{"formula": "CaNi3O5", "sg": "P21/m", "xc": "r2SCAN", "elastic shear modulus [GPa]": 78, "Young's modulus E [GPa]": 200}
{"formula": "NiCuSi4", "sg": "P4/mmm", "xc": "PBEsol", "elastic shear modulus [GPa]": 19, "Young's modulus E [GPa]": 54}